amorphous InGaZnO4 quenched at 270 K/ps, O atom (bonded to 3 Ga; 3.04 Å from the defect) at an O vacancy holding two H (charge 0; as two H on metals; the missing O was bonded to 3 Zn; nearest metals Zn at 1.6 Å, Zn at 2.1 Å, Zn at 2.3 Å, Zn at 3.1 Å and In at 3.7 Å); r2SCAN (remark: such values missed their lab check; a learned potential made the glass); ¹⁷O NMR quadrupolar coupling parameter C_Q: 5.26 MHz; asymmetry η_Q of the quadrupole coupling tensor: 0.40